Simulation summary

trigonal Mo-Ru compound Mo2Ru [P-3m1] was studied in WC, where its DOS within ~0.2 eV of E_F equals 1.250 states/eV per atom.

cubic Hf-Cu-In compound HfCu2In [Fm-3m] was studied in rMS-RPBEl, where its DOS within ~0.2 eV of E_F equals 0.317 states/eV per atom and its mean Fermi velocity ⟨v_F⟩ equals 7.466 10⁵ m/s.

Within HSE06, orthorhombic hafnium zirconium vanadium nitride (Hf2ZrVN4) [Pmmm] is found to have a DOS within ~0.2 eV of E_F of 0.191 states/eV per atom, a spin polarization near E_F of -11.67 % and a largest local magnetic moment (spin contribution) of 2.101 μB.

Within LDA, rhombohedral ordered Hg0.8Mg0.2S [R-3m] (remark: doubtful) is found to have a DOS within ~0.2 eV of E_F of 0.409 states/eV per atom.

Within HSE06, rhombohedral ordered In0.75Ga0.25P0.5Sb0.5 [R3m] ((0001)-plane biaxial strain: +3.6%, cell clamped out of plane) is found to have a DOS within ~0.2 eV of E_F of 0.022 states/eV per atom, an E_strained − E_unstrained of 29.11 meV per atom and a mean in-plane normal stress in the tension-positive convention of 4.152 GPa.

Within HSE03, orthorhombic Nb2Ti2CN2 [Imm2] (in the unit cell of Nb2Mo2CN2) is found to have a DOS within ~0.2 eV of E_F of 0.378 states/eV per atom.

hexagonal Ni-Sn compound NiSn [P63/mmc] (+1.5% axial strain along [0001] at fixed cross-section) was studied in OFR2, where its DOS within ~0.2 eV of E_F equals 0.530 states/eV per atom, its mean Fermi velocity ⟨v_F⟩ equals 6.892 10⁵ m/s, its E_strained − E_unstrained equals 2.092 meV per atom and its uniaxial stress (tension positive) equals 2.879 GPa.

tetragonal In-Sn compound InSn2 [I4/mmm] was studied in HSEsol, where its DOS within ~0.2 eV of E_F equals 0.520 states/eV per atom and its mean Fermi velocity ⟨v_F⟩ equals 11.14 10⁵ m/s.

Within r2SCAN+SOC, rhombohedral CuGeSbTe [R3m] (+2.4% shear deformation between [0001] and [11-20]) is found to have a DOS within ~0.2 eV of E_F of 0.176 states/eV per atom and a mean Fermi velocity ⟨v_F⟩ of 4.746 10⁵ m/s.

tetragonal Ba-Lu compound BaLu3 [P4/mmm] (in the unit cell of BaLa3) was studied in HSE06, where its DOS within ~0.2 eV of E_F equals 1.633 states/eV per atom and its mean Fermi velocity ⟨v_F⟩ equals 1.862 10⁵ m/s.

trigonal In2GaNSb2 [P3m1] ((11-20)-plane biaxial strain: +3%, cell clamped out of plane) was studied in r2SCAN+SOC, where its DOS within ~0.2 eV of E_F equals 0.176 states/eV per atom, its E_strained − E_unstrained equals 17.93 meV per atom and its mean in-plane normal stress in the tension-positive convention equals 3.333 GPa.

Within PBEsol, AuCu2SiS4 [I-42m] is found to have a DOS within ~0.2 eV of E_F of 0.650 states/eV per atom, a shear modulus (VRH average) of 27.52 GPa, an aggregate Young's modulus Y (VRH) of 75.15 GPa, an elastic stiffness c11 of 117.4 GPa, an elastic stiffness c12 of 90.39 GPa and an elastic stiffness c13 of 78.80 GPa.

orthorhombic PtSi ([001] axis strained uniaxially by -2%) was studied in PBEsol, where its DOS within ~0.2 eV of E_F equals 0.223 states/eV per atom, its E_strained − E_unstrained equals 3.908 meV per atom and its uniaxial stress (tension positive) equals -4.180 GPa.

Within LDA, AlPN2 [P-4m2] is found to have a DOS within ~0.2 eV of E_F of 0.234 states/eV per atom.

Within r2SCAN+rVV10, hexagonal Ag-Cu compound Ag3Cu [P63/mmc] (in the unit cell of Pt3Cu) is found to have a DOS within ~0.2 eV of E_F of 0.298 states/eV per atom.

Within PBEsol+D3, Ag2HgPbS2Se2 [Fmm2] is found to have a DOS within ~0.2 eV of E_F of 0.210 states/eV per atom.

Within LDA, Rh5Al [P4/mmm] is found to have a DOS within ~0.2 eV of E_F of 1.044 states/eV per atom.

Within PBEsol, tetragonal niobium nitride (Nb4N5) [I4/m] ([100] axis strained uniaxially by -0.75%) is found to have a DOS within ~0.2 eV of E_F of 0.205 states/eV per atom, an E_strained − E_unstrained of 0.997 meV per atom and a uniaxial stress (tension positive) of -3.919 GPa.

tetragonal Cu-Ga compound Cu8Ga [I4/mmm] was studied in SG4, where its DOS within ~0.2 eV of E_F equals 0.306 states/eV per atom.

tetragonal vanadium ruthenium silicide (VRuSi) [I4mm] (in the unit cell of MoRuSi) was studied in r2SCAN+D3(BJ)-ATM, where its DOS within ~0.2 eV of E_F equals 0.773 states/eV per atom, its mean Fermi velocity ⟨v_F⟩ equals 2.963 10⁵ m/s, its unscreened plasma energy averaged over polarisation directions equals 4.092 eV, its in-plane Drude plasma frequency equals 3.757 eV, its free-carrier plasma energy in the c direction equals 4.690 eV and its mean ρ_0 × λ over crystal directions equals 10.98 10⁻¹⁶ Ω m².

TaV2Si6 [C222] was studied in LDA, where its DOS within ~0.2 eV of E_F equals 0.488 states/eV per atom.

Within HSE06, CuAu2In4 [R-3m] is found to have a DOS within ~0.2 eV of E_F of 0.351 states/eV per atom.

tetragonal Sc-Pt-Al compound ScPt3Al2 [P4/mmm] (in the unit cell of ScIr3Al2) was studied in rSCAN, where its DOS within ~0.2 eV of E_F equals 0.373 states/eV per atom.

hexagonal Zr-Au-Cd compound ZrAuCd4 [P6/mmm] (in the unit cell of ZrAuZn4) was studied in PBEsol, where its DOS within ~0.2 eV of E_F equals 0.388 states/eV per atom.

Within SOGGA, orthorhombic strontium palladium arsenide (Sr3PdAs4) [Immm] (under biaxial strain of -1.2% in the (001) plane) is found to have a DOS within ~0.2 eV of E_F of 0.308 states/eV per atom, an E_strained − E_unstrained of 2.189 meV per atom and a mean in-plane normal stress in the tension-positive convention of -1.065 GPa.

Within r²SCAN, cubic Zr-Au-Ga compound ZrAu2Ga [Fm-3m] is found to have a DOS within ~0.2 eV of E_F of 0.328 states/eV per atom, an unscreened plasma energy averaged over polarisation directions of 5.645 eV and a mean ρ_0 × λ over crystal directions of 13.32 10⁻¹⁶ Ω m².

Within WC, hexagonal sodium cadmium phosphide (NaCdP) [P-6m2] is found to have a DOS within ~0.2 eV of E_F of 0.041 states/eV per atom.

tetragonal Ca-Pt-Ga-Al compound CaPtGaAl2 [I4mm] was studied in LDA, where its DOS within ~0.2 eV of E_F equals 0.406 states/eV per atom.

orthorhombic Ba-Zn compound Ba2Zn3 [Immm] was studied in mBEEF, where its DOS within ~0.2 eV of E_F equals 0.621 states/eV per atom.

Within HSE06, tetragonal Ti-W compound Ti2W [I4/mmm] ((001)-plane biaxial strain: +3%, cell clamped out of plane) is found to have a DOS within ~0.2 eV of E_F of 1.057 states/eV per atom, a mean Fermi velocity ⟨v_F⟩ of 2.964 10⁵ m/s, an E_strained − E_unstrained of 29.28 meV per atom and a mean in-plane normal stress in the tension-positive convention of 9.409 GPa.

Within PBEsol, tetragonal platinum palladium nickel silicide (PtPdNi2Si2) [P4mm] is found to have a DOS within ~0.2 eV of E_F of 0.151 states/eV per atom, a shear modulus (VRH average) of 74.90 GPa, an aggregate Young's modulus Y (VRH) of 202.0 GPa, an elastic stiffness c11 of 278.4 GPa, an elastic stiffness c12 of 198.0 GPa and an elastic stiffness c13 of 168.5 GPa.

Within mBEEF, rhombohedral Hf-W-Pt compound Hf2W3Pt [R-3m] is found to have a DOS within ~0.2 eV of E_F of 0.793 states/eV per atom.